DFT results

crystal & system & method & remark & vertical trap level above E$_V$ of Al$_{0.25}$Ga$_{0.75}$N, charge state 0 → +1 [eV] & lattice relaxation energy following the vertical 0 → +1 transition [eV] & ΔQ (+1/0) [amu^½ Å] \\
\hline
N vacancy near the interface of SiO$_2$ on the polar faces of Al$_{0.25}$Ga$_{0.75}$N & d = 3.2 Å from interface 2 into Al$_{0.25}$Ga$_{0.75}$N, (000-1) N-face of Al$_{0.25}$Ga$_{0.75}$N abutting SiO$_2$, NN: 2 Al + 2 Ga & HSE06 & one site in one model; includes a wider rearrangement of the stack; not converged with the cell's size; this method missed its lab check & 2.63 & 0.99 & 5.3 \\